First-principles data

According to r2SCAN, CaNiBN (space group P4/nmm) has a magnetic moment per atom of 0.0 Bohr magnetons per atom.
According to r2SCAN, Au2RhSn (space group P4/mmm) has a magnetic moment per atom of 0.0 Bohr magnetons per atom.
According to r2SCAN, Ni6GaSi (space group P4/mmm) has a magnetic moment per atom of 0.2 Bohr magnetons per atom.
According to r2SCAN, U3O8(OH)2 (space group P-1) has a magnetic moment per atom of 0.0 Bohr magnetons per atom.
According to HSE06, monoclinic LiMnO2 (space group C2/m) has a magnetic moment per atom of 0.0 Bohr magnetons per atom.
According to r2SCAN, ilmenite-type MnSnO3 has a magnetic moment per atom of 0.0 Bohr magnetons per atom.
According to r2SCAN+rVV10, Ca3N2 (space group R-3c) has a magnetic moment per atom of 0.0 Bohr magnetons per atom.
At the r2SCAN level, Zr5Mn (space group Cmmm) shows a magnetic moment per atom of 0.0 Bohr magnetons per atom.
At the r2SCAN level, Ti10Al3Sb3 (space group Fmm2) shows a magnetic moment per atom of 0.0 Bohr magnetons per atom.
At the r2SCAN+rVV10 level, BiCuS2 (space group Pnma) shows a magnetic moment per atom of 0.0 Bohr magnetons per atom.
According to r2SCAN, anti-Ruddlesden–Popper Ba4As2O has a magnetic moment per atom of 0.0 Bohr magnetons per atom.
According to r2SCAN+rVV10, BiGeTe3 (space group R-3) has a magnetic moment per atom of 0.0 Bohr magnetons per atom.
According to r2SCAN, Mo (space group Im-3m) has a magnetic moment per atom of 0.0 Bohr magnetons per atom.
At the r2SCAN+rVV10 level, cubic perovskite RbCaF3 shows a magnetic moment per atom of 0.0 Bohr magnetons per atom.
According to PBEsol, ScNi2Si3 (space group I4/mmm) has a magnetic moment per atom of 0.0 Bohr magnetons per atom.
According to r2SCAN, Sr3Ta5O15 (space group P4/mbm) has a magnetic moment per atom of 0.0 Bohr magnetons per atom.
According to r2SCAN, L12 FePd3 has a magnetic moment per atom of 1.1 Bohr magnetons per atom. In the lab, it shows a saturation moment per atom of 1.1 μB (Cu3Au type, polycrystal, atomically ordered, extrapolated to 0 K, magnetisation).
At the r2SCAN level, Hf3Cu4Si2 (space group P-62m) shows a magnetic moment per atom of 0.0 Bohr magnetons per atom.
According to r2SCAN+rVV10, Bi2In2Te5 (space group P-3m1) has a magnetic moment per atom of 0.0 Bohr magnetons per atom.
According to r2SCAN, CeMn2Si2 (space group I4/mmm) (remark: the magnetic order is undecided) has a magnetic moment per atom of 0.2 Bohr magnetons per atom.
According to r2SCAN+rVV10, Na2SnBr4 (space group Cmmm) has a magnetic moment per atom of 0.0 Bohr magnetons per atom.
According to r2SCAN+rVV10, Sr6HfSe8 (space group Fm-3m) has a magnetic moment per atom of 0.0 Bohr magnetons per atom.
According to r2SCAN+rVV10, RbDy2Ag3Te5 (space group Cmcm) (remark: 4f moments left out) has a magnetic moment per atom of 0.0 Bohr magnetons per atom.
According to HSE06, LiRhO2 (space group Fd-3m) has a magnetic moment per atom of 0.0 Bohr magnetons per atom.
At the HSE06 level, Ba2SnS4 (space group P21/c) shows a magnetic moment per atom of 0.0 Bohr magnetons per atom.
According to r2SCAN, Ta2AuAl3 (space group P63/mmc) has a magnetic moment per atom of 0.0 Bohr magnetons per atom.
At the r2SCAN+rVV10 level, beta-MnS (space group F-43m) shows a magnetic moment per atom of 0.0 Bohr magnetons per atom.
At the r2SCAN level, ZrTaSb (space group Pnma) shows a magnetic moment per atom of 0.0 Bohr magnetons per atom.
At the r2SCAN level, CsK2Au7 (space group Cmmm) shows a magnetic moment per atom of 0.0 Bohr magnetons per atom.
According to HSE06+D3, orthorhombic Nd2S3 (remark: 4f moments left out) has a magnetic moment per atom of 0.0 Bohr magnetons per atom.
According to r2SCAN, Mn2GaGe (space group P4/mmm) has a magnetic moment per atom of 0.0 Bohr magnetons per atom.
At the r2SCAN level, Ti4MoN4 (space group I4/m) shows a magnetic moment per atom of 0.0 Bohr magnetons per atom.